{"formula": "L21 Co2FeSi", "xc": "PBEsol+SOC", "magnetic moment per atom [μB per atom]": 1.33, "measured": "saturation moment per atom 1.5 μB (L2_1, ordered bulk samples)"}